DFT results

UAg2 (No. 63)
functional: HSE06
computed E_gap: 0.0 eV

Ga2GeS5 (No. 63)
functional: r²SCAN
computed E_gap: 1.2 eV

C6H6IP (No. 11), at 1 GPa
functional: RS-DDH
computed E_gap: 4.4 eV

Zr2B3 (No. 63), +2% uniaxial strain along [001], other dimensions held
functional: HISS
computed E_gap: 0.0 eV

elemental fluorine (F) (No. 69), at 2 GPa
functional: LDA
computed E_gap: 0.9 eV

ordered Sn0.5Si3.5C (No. 8), +0.8% biaxial strain in the (001) plane
functional: HSE06
remark: doubtful
computed E_gap: 0.3 eV

LaGa2 (No. 191), on the lattice of CaGa2
functional: HSE06
remark: doubtful: it relaxed to a cell whose proportions differ from the given one's by over 8%
computed E_gap: 0.0 eV
measured: unstrained LaGa2 (P6/mmm): band gap 0 eV (a metal, no gap)

NbMn2Te6 (No. 12)
functional: HSEsol
computed E_gap: 0.0 eV